Simulation summary

At the r2SCAN meta-GGA level, the (101) surface of Ba3SrSb2O9 in P-1 (remark: perhaps lowered by a distortion) shows a surface energy of 1.03 J/m².

According to r²SCAN+rVV10, PbTe2 (001) in I4/mcm, tetragonal has a surface energy of 0.40 J/m².

According to r2SCAN meta-GGA, the (100) surface of TbFe4Al8 in I4/mmm has a surface energy of 1.64 J/m².

According to r2SCAN meta-GGA, the (211) surface of Y12Co6Te in Im-3 has a surface energy of 1.11 J/m².

According to r2SCAN meta-GGA, MnCoB3 (111) in Cmcm, orthorhombic has a surface energy of 2.02 J/m².

At the r²SCAN+rVV10 level, Sr2GeN2 (010) in Cmce, orthorhombic shows a surface energy of 0.78 J/m².

At the r2SCAN meta-GGA level, TiPtSi (101) in Pnma, orthorhombic shows a surface energy of 2.29 J/m².

According to r2SCAN meta-GGA, Nd2Fe15Co2 (11-20) in R-3m, rhombohedral has a surface energy of 1.90 J/m².

According to r2SCAN meta-GGA, the (10-14) surface of KIrS2 in R-3m has a surface energy of 0.58 J/m².

At the r2SCAN meta-GGA level, KGe3As3 (001) in Pnma, orthorhombic shows a surface energy of 0.27 J/m².

According to r2SCAN meta-GGA, the (104) surface of LaCu2GaGe in P4/nmm has a surface energy of 1.31 J/m².

According to r2SCAN meta-GGA, Ba3MgO4 (122) in Amm2, orthorhombic (remark: perhaps lowered by a distortion) has a surface energy of 0.36 J/m².

At the r2SCAN meta-GGA level, the (103) surface of Fe2Ir3 in I4/mmm shows a surface energy of 2.58 J/m².

At the r2SCAN meta-GGA level, the (10-11) surface of DyMn6GaGe5 in P-6m2 shows a surface energy of 1.26 J/m².

According to r2SCAN meta-GGA, Al2TeS2 (201) in Cc, monoclinic (remark: perhaps lowered by a distortion) has a surface energy of 0.31 J/m².

At the r2SCAN meta-GGA level, ScMn6Ge6 (0001) in P6/mmm, hexagonal shows a surface energy of 1.57 J/m².

At the r2SCAN meta-GGA level, a (110) slab of lanthanum zirconate (La2Zr2O7) in Fd-3m, cubic shows a surface energy of 1.34 J/m².

According to r2SCAN meta-GGA, ErIrIn (10-10) in P-62m, hexagonal has a surface energy of 1.42 J/m².

According to r²SCAN+D4, P4O3S6 (111) in P21/m, monoclinic has a surface energy of 0.13 J/m².

At the r2SCAN meta-GGA level, the (110) surface of NiSi2 in Fm-3m (no spin) shows a surface energy of 1.22 J/m².

According to r2SCAN meta-GGA, Hf2Ga (103) in I4/mcm, tetragonal has a surface energy of 2.17 J/m².

At the r2SCAN meta-GGA level, Cs2LiTlF6 (100) in Fm-3m, cubic shows a surface energy of 0.33 J/m².

At the r2SCAN meta-GGA level, La3Th3Si4 (131) in Amm2, orthorhombic shows a surface energy of 1.11 J/m².

According to r2SCAN meta-GGA, the (0001) surface of CaSnO3 in R-3 has a surface energy of 0.93 J/m².

At the r2SCAN meta-GGA level, TaW3 (001) in Immm, orthorhombic shows a surface energy of 3.37 J/m².

According to r2SCAN meta-GGA, Sc3Ni3Ga (010) in Cmcm, orthorhombic (non-spin-polarized) has a surface energy of 1.55 J/m².

At the r²SCAN+U level, Li4Fe3GaO8 (111) in P-4m2, tetragonal shows a surface energy of 1.54 J/m².

According to r2SCAN meta-GGA, the (211) surface of MnOs in Pm-3m has a surface energy of 3.04 J/m².

At the r²SCAN+U level, the (10-10) surface of BaMnF6 in R-3m shows a surface energy of 0.36 J/m².

At the r2SCAN meta-GGA level, NaCuSe2 (010) in Pnnm, orthorhombic shows a surface energy of 0.22 J/m².

According to r2SCAN meta-GGA, Ca3Si4 (21-30) in P63/m, hexagonal has a surface energy of 1.02 J/m².

According to r2SCAN meta-GGA, the (10-10) surface of ZrMn2 in P63/mmc has a surface energy of 1.83 J/m².